Calculated properties

PET-OMAD-S (machine-learned potential) predicts that CdGe2Hg3P8Si2 (C2) has a lowest ω_opt(Γ) (< 0 if imaginary) of 31.03 cm-1.
MS-PBEl predicts that O5Pr2S2Zr2 (I4/mmm) has a calculated VBM–CBM gap of 0.7 eV.